Computed values

1. Bi2O12S3 (space group C2/c): DFT-r2SCAN theoretical energy band gap 5.0 eV
2. Ni0.25Mn0.75WO4 (space group P2/c), random-alloy phase: DFT-HSE06 theoretical energy band gap 3.2 eV